DFT (r2SCAN) gives Bi1 P1 Zr2 (R3m) a computed band gap with SOC of 0.00 eV.